Y6ZnS4 (No. 63) was studied in r²SCAN, where its Fermi-level DOS projected onto Y 4d orbitals (per eV per Y atom) equals 0.86, its Fermi-level DOS projected onto Zn 3d orbitals (per eV per Zn atom) equals 0.018 and its Fermi-level DOS projected onto S 3p orbitals (per eV per S atom) equals 0.069.
Within r²SCAN, Ca2MgPt7P3 (No. 119) is found to have a ρ × λ (worst axis) of 106 ×10⁻¹⁶ Ω m².
TlHBr2 (No. 140) was studied in HSE06, where its calculated VBM–CBM gap equals 2.76 eV.
C14H38N8NiO12 (No. 2) was studied in r2SCAN+rVV10, where its VB effective density of states at 300 K equals 5.1e+20 cm^-3, its VB1–VB2 splitting in the spin channel of the VBM equals 0.88 eV and its E_VBM − E_VBM(opposite spin) equals 1.04 eV.
Cs2Pd(CO3)2 (No. 12) was studied in r2SCAN with spin–orbit coupling, where its E_g (r2SCAN+SOC) equals 1.15 eV.
Within HSE06, FrPtIO6 (No. 149) is found to have a calculated VBM–CBM gap of 3.80 eV.
ScRu2Al2 (No. 127) was studied in r²SCAN, where its dip position in the reflection spectrum equals 490 nm and its reflectance at the local minimum of the reflection spectrum equals 46 %.
TiCuGeSi (No. 129) was studied in r²SCAN, where its Fermi-level DOS projected onto Ti 3d orbitals (per eV per Ti atom) equals 1.10, its Fermi-level DOS projected onto Cu 3d orbitals (per eV per Cu atom) equals 0.15, its Fermi-level DOS projected onto Ge 4s orbitals (per eV per Ge atom) equals 0.012, its Fermi-level DOS projected onto Ge 4p orbitals (per eV per Ge atom) equals 0.29 and its Fermi-level DOS projected onto Si 3p orbitals (per eV per Si atom) equals 0.20.